Si₄Ge₃C [P3m1, No. 156]
functional: DFT (LDA)
density of states within about 0.4 eV of the Fermi level: 0.134 states/eV per atom

TaNiB₂ [Pnma, No. 62], (0 0 1) face, 4.1-Å-thick slab
functional: DFT-PBEsol
density of states within about 0.2 eV of the Fermi level: 0.578 states/eV per atom

zinc-blende GaAs [F-43m], (110) surface, 4.0 Å film
functional: DFT-PBE
electron affinity: 3.5 eV
experiment: electron affinity = 4.07 eV (single crystal, (110) face, photoelectric threshold minus gap)

Rb₂CaZnBr₆ [Fm3̄m, No. 225]
functional: PET-MAD-S 1.6 (machine-learned potential)
shear modulus (Hill average): 12.38 GPa
Young's modulus (Hill average): 32.17 GPa
elastic constant C11: 43.57 GPa
elastic constant C12: 18.35 GPa
elastic constant C44: 12.22 GPa
highest zone-centre vibration of the computed cell: 209.9 cm⁻¹

La₂Zr₂O₇ [Fd3̄m, No. 227], Ga atom occupying a Zr lattice site, 1/8 substitution
functional: MACE-MPA-0 (machine-learned potential)
substitution energy: 5.8 eV

β-SiC, (1 1 0) face, hydrogen-terminated film, 9.2 Å thick
functional: HSE06@PBE
theoretical band gap: 3.0 eV
experiment: bulk SiC (3C, F-43m): band gap = 2.2 eV (bulk)

CdZnSSe [P3m1, No. 156], (112̄0) face, 8.2-Å-thick slab
functional: PET-OMAD-S (machine-learned potential)
surface energy: 0.3 J/m2

rhombohedral Bi [R3̄m, No. 166], (0001) face, 11.6-Å-thick slab
functional: DFT-PBEsol
mean distance to the nearest neighbour: 3.067 Å
distance between the film's outermost nuclei: 9.469 Å
shortest distance between two atoms: 3.064 Å

WO3 [P4/nmm], neutral W vacancy, 32-atom cell, O-rich
functional: DFT-r2SCAN
remark: doubtful
defect formation energy: 9.5 eV

Pb₄TeSSe₂ [I4/mmm, No. 139]
functional: DFT-r2SCAN
remark: doubtful: the cell and its end members may not have kept one structure
energy of mixing from Pb2SSe and Pb2TeSe in the P4/mmm structure: 7.840 meV/atom

PbO-type FeTe, neutral vacancy on the Fe sublattice, supercell size: 32 atoms
functional: rev-vdW-DF2
density of states within about 0.4 eV of the Fermi level: 0.811 states/eV per atom
spin polarisation near the Fermi level: -0.74 %
net spin moment of the cell: 27 μB
largest spin moment on one atom: 2.120 μB

La₄N₃H₃ [P2/m, No. 10], (1 0 0) face, 6.0-Å-thick slab
functional: DFT-PBE
ionization energy: 3.6 eV